PET-OMAD-S (machine-learned potential) gives Ga₃PAs₂ (space group P3m1) a bulk modulus K of 68 GPa.
SevenNet-0 (machine-learned potential) gives TiMoCr2C2 (space group P4mm) a bulk modulus K of 300 GPa.
GGA-PBEsol gives ScMg₃ (space group Pm-3m) a bulk modulus K of 45 GPa.
PET-OMat-S (machine-learned potential) predicts that Hg5S2Se3 (space group I-4m2) has a bulk modulus K of 43 GPa.
GGA-PBE gives zinc-blende InP (space group F-43m) a bulk modulus K of 60 GPa. Experimentally, it has a bulk modulus of 71.1 GPa (zincblende, single crystal, 300 K, from measured elastic constants, ultrasonic wave velocities).
PET-OMAD-S (machine-learned potential) predicts that ordered GeS₀.₅Se₀.₅ (space group R-3m) has a bulk modulus K of 66 GPa.
GGA-PBE gives MgCdZnSe₃ (space group P3m1) a bulk modulus K of 48 GPa.
GGA-PBEsol predicts that In₂GaP₃ (space group P3m1) has a bulk modulus K of 71 GPa.
r2SCAN meta-GGA gives Sn2CdZnO4 (space group P4/mmm) a bulk modulus K of 125 GPa.
GGA-PBEsol gives SrPbNb₂O₆ (space group P4/mmm) a bulk modulus K of 192 GPa.
PBE+U predicts that cubic PbZrO₃ (space group Pm-3m) has a bulk modulus K of 156 GPa. When PbZrO3 (orthorhombic (I), Pbam) is measured, the bulk modulus is 154 GPa (K0' fixed at 4, Birch-Murnaghan fit, X-ray diffraction).
SevenNet-0 (machine-learned potential) predicts that BaCaHf₂O₆ (space group Pmm2) has a bulk modulus K of 146 GPa.
PBE+D3 gives ordered InP₀.₈As₀.₂ (space group I-4) a bulk modulus K of 61 GPa.
DFT-LDA predicts that Ti2Pt2GeSi (space group P-4m2) has a bulk modulus K of 183 GPa.
PET-OMat-S (machine-learned potential) predicts that In₂GaAlSb₄ (space group Cm) has a bulk modulus K of 41 GPa.
rVV10 predicts that fcc Pd has a bulk modulus K of 162 GPa. When it is measured, the bulk modulus is 189 GPa (isothermal).
MACE-MPA-0 (machine-learned potential) gives Fe₃Sn (space group Fm-3m) a bulk modulus K of 161 GPa.
PET-OMat-S (machine-learned potential) gives TiN (space group Fm-3m) (fixed ScN cell) a bulk modulus K of 132 GPa. In experiments on unstrained TiN (cubic, Fm-3m), the bulk modulus is 325 GPa.
SevenNet-0 (machine-learned potential) gives La₆MgInC₂ (space group P4/mmm) a bulk modulus K of 56 GPa.
SevenNet-l3i5 (machine-learned potential) gives Ni4GeSn (space group P-6m2) a bulk modulus K of 158 GPa.
PET-OMat-S (machine-learned potential) predicts that ordered Ta₀.₂₅Nb₀.₇₅C (space group C2/m) has a bulk modulus K of 292 GPa.
MACE-MPA-0 (machine-learned potential) predicts that ordered Mg₀.₇₅Zn₀.₂₅O (space group Cmmm) has a bulk modulus K of 154 GPa.
MACE-MPA-0 (machine-learned potential) gives TiScO₃ (space group R3c) a bulk modulus K of 184 GPa.
PET-OMat-S (machine-learned potential) predicts that Ca6BiSbN2 (space group Fm-3m) has a bulk modulus K of 55 GPa.